[PBEsol] BiPd₄As₃ (Imm2): DOS near EF (about ±0.2 eV) = 0.401 states/eV per atom, arithmetic mean of the Voigt and Reuss shear moduli = 31.72 GPa, Young's modulus (Voigt–Reuss–Hill average) = 88.09 GPa, Poisson's ratio νH in the Hill approximation = 0.389, polycrystalline longitudinal elastic wave velocity vl = 4.189 km/s, polycrystalline shear wave velocity = 1.789 km/s
[MEAM (force field)] Ni₂Co₃(11-20) surface (R-3m), 6.1 Å film: specific surface energy = 2.04 J/m^2
[LDA] Al₃InAs₃Sb(11-20) surface (P3m1), 10.4 Å film (remark: doubtful: it includes the strain energy of another functional's geometry): specific surface energy = 0.67 J/m^2
[PBEsol] AlGa₄InSb₆ (P2), P_Sb defect (next to 1 Al, 2 Ga and 1 In), 1 in 24: substitution energy = -0.32 eV